LDA predicts that a neutral vacant P site (Va_P) (site 2 of 4) in triclinic Al5GaP4Sb2 (space group P1) (cell size N_atoms = 24) (remark: doubtful: the moment doesn't fit the electron count, so bands are partly filled on this k-mesh) has a calculated gap between filled and empty levels of 0.000 eV.

PBE predicts that the (111) facet of awaruite (FeNi3) (film thickness 4.1 Å) has a surface energy of 2.0 J/m2.

rev-vdW-DF2 predicts that a neutral H interstitial in HfZrS2Te2 (space group Pm) (24-atom cell) has a density of states within about 0.4 eV of the Fermi level of 0.315 states/eV per atom.

r2SCAN+rVV10 gives the (111) facet of bcc chromium (film thickness 5.7 Å) (remark: doubtful) a density of states within about 0.2 eV of the Fermi level of 1.044 states/eV per atom.

PBE gives PtCoCu6 (space group P4/mmm) a calculated band gap of 0.0 eV.

r2SCAN+D3(BJ) gives a sheet of GaS (space group P63mc) (3 layers) a hole mass (harmonic mean over directions) of 4.824 m_e.

EAM (force field) gives orthorhombic AuCoFe2 (space group Pmmm) a volume of 13 Å³/atom.

MACE-MPA-0 (machine-learned potential) predicts that Li2TaNbO6 (space group Amm2) has a bulk modulus of 64 GPa.